Simulation summary

| formula | theory | remark | reaction energy without zero-point or thermal corrections [eV] | Gibbs free energy of reaction at 200 °C and 1 bar partial pressure of each gas [eV] | Gibbs free energy of reaction at 300 °C and 1 bar partial pressure of each gas [eV] | Gibbs free energy of reaction at 400 °C and 1 bar partial pressure of each gas [eV] |
|---|---|---|---|---|---|---|
| the reaction W(CO)6(g) + 18/5 CH3CH(CH3)OH(g) → W(s) + 24/5 CH3C(CH3)O(g) + 12/5 CO2(g) | r2SCAN+rVV10//rev-vdW-DF2 | this method missed its lab check, putting depositions too far uphill | -0.79 | -2.89 | -3.28 | -3.67 |
| the reaction Mo(CO)6(g) + 8 SiHCl3(g) → MoSi2(s) + 6 SiCl4(g) + 6 CO(g) + 4 H2(g) | optB88-vdW//rev-vdW-DF2 | this method missed its lab check, putting depositions too far uphill | 4.11 | -0.17 | -0.96 | -1.74 |
| reaction 5 Ta(CH3)3Cl2(g) + 25/4 N2H4(g) → Ta5N6(s) + 13/4 N2(g) + 15 CH4(g) + 10 HCl(g) | r2SCAN+rVV10//rev-vdW-DF2 | this method missed its lab check, putting depositions too far uphill | -19.39 | -29.74 | -31.53 | -33.29 |
| 5 TiI₄(g) + 23 SiCl₄(g) + 16 H₂(g) → Ti₅Si₃(s) + 20 SiCl₃I(g) + 32 HCl(g) | rev-vdW-DF2 | this method missed its lab check, putting depositions too far uphill | 28.23 | 21.03 | 19.52 | 18.02 |